First-principles data

rev-vdW-DF2//r2SCAN+rVV10 predicts that the reaction Hf(MeCp)2Me(OMe) → Hf(MeCp)2(OMe)* + Me* (Hf(MeCp)2Me(OMe) = methoxo(methyl)bis(methylcyclopentadienyl)hafnium) at a full inhibitor layer of butanethiol (bound by BuSH → C4H9S* + ½ H2; 6.1 per nm²) on bare W(110) (1.48 nm² cell) (remark: not checked against measurements; from a constrained structure, not a true saddle) has a transition-state energy relative to the separated reactants of 7.43 eV, an activation barrier relative to the adsorbed state of 7.92 eV and an ETS(inhibited) − ETS(uninhibited), each at its best site of 9.97 eV.
r2SCAN+rVV10 gives bis(cyclopentadienyl)dimethylhafnium adsorbed on a full inhibitor layer of 3-hexyne (bound by hexyne → C6H9* + ½ H2; 3.2 per nm²) on clean (0001) surface of ruthenium (1.57 nm² cell) a shortest H(molecule)–H(inhibitor) distance of 2.20 Å, a z-position of the precursor Hf relative to the top heavy atom of the undisturbed layer of 3.4 Å and a Bader net charge of the adsorbate of 0.00 e.